We ran DFT-PBEsol on an intermetallic Pd3Ni2(001) slab (C2/c) (thickness t = 8.6 Å) and found that its surface energy per unit area is 1.80 J/m^2.

When sulfur replacing antimony (S_{Sb}) (site 1 of 2) in In5AlP4Sb2 (P3m1) (1-in-6 replacement) is calculated with r2SCAN+D3(BJ)-ATM, the total spin moment per cell is 0.998 μB and the maximum site-projected spin moment is 0.195 μB.

When an intermetallic Rh2Pd(100) slab (I4/mmm) (thickness t = 4.0 Å) is calculated with DFT-r2SCAN, the electronic density of states near the Fermi level (within about 0.2 eV) is 1.799 states/eV per atom.

We ran SevenNet-l3i5 (machine-learned potential) on Hf2NiGeSi (C2/m) and found that its bulk modulus B is 163 GPa.

We ran DFT-PBEsol on a (110) slab of InGaAs2 (indium gallium arsenide) (~8 Å thick, outermost As replaced by Sb) and found that its electron affinity χ is 3.87 eV.

We ran DFT-PBEsol on neutral manganese on the copper site (Mn_{Cu}) in TlCuMnSe2 (thallium copper manganese selenide) (I-4m2) (25-atom simulation cell) (remark: not the ground state; doubtful: the moment doesn't fit the electron count, so bands are partly filled on this k-mesh) and found that its calculated energy of the lowest unoccupied state relative to the highest occupied state is 0.000 eV.

We ran DFT-HSE06 on the (001) surface of KTlCl4 (I41/a) (11.3 Å film) and found that its electron affinity χ is 4.61 eV.

We ran LC-ωPBE on CuAlSe2 (copper aluminum selenide) (P4_2/m) and found that its calculated largest energy gap near the Fermi level is 8.774 eV and its calculated energy of the lowest unoccupied state relative to the highest occupied state is 8.774 eV. In experiments on CuAlSe2 (chalcopyrite, I-42d), the band gap is 2.7 eV (direct).

We ran DFT-PBEsol on arsenic replacing phosphorus (As_{P}) (4-fold site) in LaRh2P2 (lanthanum rhodium phosphide) (Fmmm) (1-in-12 replacement) and found that its substitution energy E_sub is 0.74 eV.

When CaZnAsH (R-3m) is calculated with DFT-HSE06, the a is 4.141 Å, the c-axis length is 29.17 Å, the D_calc is 4.171 g cm⁻³, the average distance from each atom to its closest neighbor is 2.176 Å and the minimum nearest-neighbour distance is 1.735 Å.

When indium replacing zinc (In_{Zn}) in chalcopyrite ZnSiAs2 (1-in-8 replacement) is calculated with DFT-HSE06, the calculated largest energy gap near the Fermi level is 1.714 eV and the calculated energy of the lowest unoccupied state relative to the highest occupied state is 0.000 eV. As measured, undoped ZnSiAs2 (chalcopyrite, I-42d) has a band gap of 1.7 eV (300 K, direct).

We ran r2SCAN+D3(BJ)-ATM on BaOs4Sb12 (Im-3) and found that its electronic density of states near the Fermi level (within about 0.4 eV) is 0.722 states/eV per atom.

We ran DFT-r2SCAN on a Hg3S2Se(11-20) slab (P3m1) (thickness t = 6.3 Å) and found that its electron affinity χ is 4.62 eV.

When an intermetallic Ta4WMo(110) slab (P4/mmm) (thickness t = 9.1 Å) is calculated with DFT (LDA) (remark: doubtful: it includes the strain energy of another functional's geometry), the surface energy per unit area is 2.90 J/m^2.

When intermetallic AuAgIn (I4mm) is calculated with DFT-r2SCAN, the electronic density of states near the Fermi level (within about 0.4 eV) is 0.310 states/eV per atom.

We ran DFT-r2SCAN on aluminum replacing platinum (Al_{Pt}) in intermetallic Ca3Pt2Ga4 (C2/m) (1-in-6 replacement) and found that its substitution energy E_sub is 1.63 eV.

We ran r2SCAN+SOC on intermetallic CaPd2Ga3 (P6/mmm) and found that its electronic density of states near the Fermi level (within about 0.4 eV) is 0.407 states/eV per atom.

When platinum replacing cobalt (Pt_{Co}) (site 1 of 2) in Fe5Co3B8 (iron cobalt boride) (Cm) (1-in-6 replacement) is calculated with DFT-r2SCAN (remark: doubtful), the a is 10.96 Å, the lattice parameter b is 5.919 Å, the c-axis length is 4.016 Å, the mean dopant-site bond length (CN = 7) is 2.255 Å and the change in average atomic volume is 3.460 %.

We ran optPBE-vdW on chlorine replacing sulfur (Cl_{S}) in Cu2GaAlS2Se2 (C2) (dopant: Cl, 12.5%) and found that its calculated largest energy gap near the Fermi level is 0.496 eV and its calculated energy of the lowest unoccupied state relative to the highest occupied state is 0.000 eV.

We ran PBEsol+DMFT on the neutral hydrogen interstitial (H_{i}) in KNiAu3C6N6 (P312) (34-atom simulation cell) and found that its largest screened d-shell local moment in the paramagnetic phase is 1.813 μB and its instantaneous d-shell moment (maximum over sites) is 1.896 μB.

When the neutral hydrogen interstitial (H_{i}) in MnB2SnO6 (R-3) (40-atom simulation cell) is calculated with DFT-HSE06, the calculated energy of the lowest unoccupied state relative to the highest occupied state is 1.333 eV, the total spin moment per cell is 19 μB and the maximum site-projected spin moment is 4.444 μB.

When Au substituting for Tl (site 1 of 2) in KTl (P63/mmc) (1 in 16) is calculated with DFT-HSE06, the maximum site-projected spin moment is 0.108 μB.

When AlN (F-43m) is calculated with DFT-PBEsol, the arithmetic mean of the Voigt and Reuss shear moduli is 118.8 GPa, the aggregate Young's modulus Y (VRH) is 297.5 GPa, the C11 is 286.1 GPa, the C12 is 157.4 GPa, the C44 is 178.9 GPa and the polycrystalline Poisson's ratio ν (Hill average) is 0.253. Measurements on AlN (P63mc) find a shear modulus of 130.8 GPa, a Young's modulus of 308 GPa (298 K) and a Poisson's ratio of 0.25 (ceramic, hot-pressed).

We ran DFT-HSE06 on a (110) slab of Sr3In4Ge2 (strontium indium germanide) (C2/m) (thickness t = 12.9 Å) and found that its workfunction is 3.53 eV.